Computed values

crystal; space group; system; method; net Bader charge on Ca in the ground state [e]
α-Al2O3; R-3c; Ca on Al's site next to interstitial H, charge 0, atom: Ca with 6 O at 2.07 to 2.37 Å, part of the defect; r2SCAN meta-GGA; 1.50